DFT results

Calculations on an In atom occupying a Sc lattice site (site 2 of 2) in ordered Sc0.8Ga0.2N (I4/mmm) (substituted fraction x = 1/20) with PET-OMat-S (machine-learned potential) yield a ΔE_sub of 4.72 eV.
With DFT-HSE06, we obtain for CaAu3Sn3 (P21/m) (remark: doubtful: it includes the strain energy of another functional's geometry) a formation energy of -0.33 eV per atom.